Simulation summary

At the r2SCAN meta-GGA level, a (100)-oriented surface of Zr4CP4 in I4/mmm (9.2 Å film) (remark: doubtful: it includes the strain energy of another functional's geometry) shows a surface energy of 0.77 J/m². At the CHGNet 0.3.0+D3(BJ) (machine-learned potential) level, a freestanding sheet of 1T-SnSe2 in P-3m1 (2 layers) shows a cleavage energy of 0.40 J/m². According to PBE+D3(BJ), BiSbTe3 in R3m has a formation energy of -0.17 eV per atom. At the DFT (PBEsol) level, Ag substituting for Pd in PdNiGaAs in Pmn21 (1 in 8) shows a density of states within about 0.4 eV of the Fermi level of 0.352 states/eV per atom. According to DFT (PBEsol), a (010)-oriented surface of In2GaSb2As in Cm (6.7 Å film) has an electron affinity of 4.33 eV. According to r2SCAN meta-GGA, a Sc atom occupying a Ba lattice site (Sc_{Ba}) in orthorhombic BaH2 (1 in 8) (remark: doubtful) has a net spin moment of the cell of 0.999 μB. At the revTPSS level, a neutral missing Al atom (V_{Al}) (next to 4 As) in Al3As2Sb in I-4m2 (54-atom cell) (remark: doubtful: the moment doesn't fit the electron count, so bands are partly filled on this k-mesh) shows a net spin moment of the cell of 1.25 μB and a largest spin moment on one atom of 0.114 μB. At the WC level, a (010)-oriented surface of Ge2Sb2Te5 in Cm (12.2 Å film) (remark: doubtful: it includes the strain energy of another functional's geometry) shows a surface energy of 0.27 J/m². At the DFT (PBEsol) level, Sc3CuAu2Si3 in Amm2 shows a volume of 16.3 Å³ per atom. At the DFT (PBEsol) level, Ir2MoWO10 in Cm shows a mean distance from Mo to its 6 nearest neighbours of 1.932 Å and a mean distance from W to its 6 nearest neighbours of 1.930 Å. At the MACE-MPA-0 (machine-learned potential) level, Co2Cu in P-3m1 shows a bulk modulus of 176 GPa. According to DFT (PBE), AuGaGeTe3Se in P1 has a volume of 30.5 Å³ per atom.